DFT results

* monoclinic AgAu4In (C2/m, monoclinic): PET-OMat-S (machine-learned potential) volume 18.6 Å³/atom
* monoclinic Al4As4Ga2NP (Cm, monoclinic), shear strain of +4.5% between the [001] and [010] directions: DSH computed band gap 1.14 eV
* rhombohedral BInNP (R3m, rhombohedral), external pressure of 15 GPa: WC computed smallest direct gap 0.161 eV
* hexagonal LaScZn4 (P6/mmm, hexagonal): DFT-LDA volume 18.9 Å³/atom
* rhombohedral Nb3RuTi (R3m, rhombohedral): SCAN (remark: doubtful: it includes the strain energy of another functional's geometry) energy of mixing from Ti4Ru and Nb4Ru in the R-3m structure 31.43 meV/atom
* cubic Li3Bi (Fm-3m): HSE computed band gap 0.83 eV [experiment: band gap = 0.7 eV (thermal gap)]
* tetragonal AlCuPt2 (I4/mmm, tetragonal): HSE (remark: without LO-TO splitting) highest zone-center phonon 276 cm-1
* hexagonal Al5B3Zr4 (P-6m2, hexagonal): GGA-PBEsol volume 14.9 Å³/atom